crystal & space group & method & total magnetic moment per atom [μB per atom] \\
\hline
CaEu₂V₂O₈ & R3̄m, #166 & r2SCAN & 1.1 \\
Mn₂IrS₄ & P4₁22, #91 & r2SCAN & 0.0 \\
Sc₆SiBi₂ & P6̄2m, #189 & r2SCAN & 0.4 \\
La₂₀Cu₉O₄₀ & P1̄, #2 & r2SCAN & 0.0 \\